With HSE06 hybrid DFT, we obtain for BaCdO2 (P4/mmm) a bulk modulus of 93 GPa.

Calculations on NiAgCu6 (P2/m) with SevenNet-0 (machine-learned potential) yield a bulk modulus of 135 GPa.

With DFT (PBEsol), we obtain for Sc3Al (Pm-3m) (lattice parameters set to Sc3Sn values) a bulk modulus of 57 GPa.

With MACE-MPA-0 (machine-learned potential), we obtain for Ti5Ni6Al (Immm) a bulk modulus of 139 GPa.

Calculations on Au7Co (Fm-3m) with HSE06 hybrid DFT (remark: not the ground state) yield a bulk modulus of 145 GPa.

With DFT (PBEsol), we obtain for Zr3MoC4 (I4/mmm) a bulk modulus of 263 GPa.

With GFN1-xTB (tight binding), we obtain for Al4GaP5 (I-4) a bulk modulus of 64 GPa.

With DFT (PBEsol), we obtain for Al3BAs4 (Cm) a bulk modulus of 81 GPa.